Calculated properties

With r2SCAN with spin–orbit coupling, we obtain for negative charge carriers (e⁻) in In₄Se₃S (P6₃mc) a highest power factor over relaxation time (300 K) of 1.5 ×10¹⁰ W/(m K² s) and a highest power factor over relaxation time (600 K) of 3.8 ×10¹⁰ W/(m K² s). Calculations on IrAgS₂ (P2₁/m) with r2SCAN yield a field gradient Vzz (Ir) of 13.8 ×10²¹ V/m², a field gradient's asymmetry (Ir) of 0.01, a quadrupole coupling size (Ir) of 273 MHz and a highest NQR line (Ir) of 136 MHz. Calculations on the 193Ir nuclear gamma resonance (NGR) spectrum of InIr₂Si (P2/m) with r2SCAN yield a quadrupole splitting (Ir) of 1.01 mm/s, a field gradient Vzz (Ir) of 6.31 ×10²¹ V/m² and a field gradient's asymmetry (Ir) of 0.50. With r2SCAN+U, we obtain for Eu2TeF2 (I4/mmm) a Curie Weiss temperature of 2.0 K.